Simulation summary

Cl1 Te2 Tl5 (001) (#140) (a half layer of Cl termination above 2 Tl) was studied in r²SCAN+rVV10, where its outward relaxation of surface Cl atoms relative to the slab center equals -0.30 Å. Within r²SCAN+rVV10, MgCl2·H2O (001) (#62) (H termination above O) is found to have an outward relaxation of surface H atoms relative to the slab center of -0.10 Å. Within r²SCAN, Ag1 Au2 Mg3 Y3 (10-10) (#189) (a half layer of YMgAg termination above Mg) is found to have an outward relaxation of surface Ag atoms relative to the slab center of -0.15 Å, an outward relaxation of surface Y atoms relative to the slab center of -0.38 Å and an outward relaxation of surface Mg atoms relative to the slab center of -0.21 Å. Within r²SCAN+rVV10, ordered Sb2Se1.5S1.5 (103) (#11) (Se termination above S (out of SbS2), SbSe, 2 Sb, SbS (out of SbS2) and Se) is found to have an outward relaxation of surface Se atoms relative to the slab center of -0.10 Å. Ca1 Sb4 V3 (011) (#69) (Sb termination above Sb and V) was studied in r²SCAN, where its outward relaxation of surface Sb atoms relative to the slab center equals -0.08 Å. Within r²SCAN+rVV10, C40H26K2O8 (100) (#15) (a half layer of KH termination above O) is found to have an outward relaxation of surface K atoms relative to the slab center of -0.51 Å and an outward relaxation of surface H atoms relative to the slab center of -0.12 Å. Hf3 O10 Sr4 (001) (#139) (O termination above Sr) was studied in r²SCAN, where its outward relaxation of surface O atoms relative to the slab center equals -0.02 Å. Within r²SCAN+U, the (001) surface of Ca2MnO4 (I41/acd) (ending in O over Ca) is found to have an outward relaxation of surface O atoms relative to the slab center of 0.01 Å.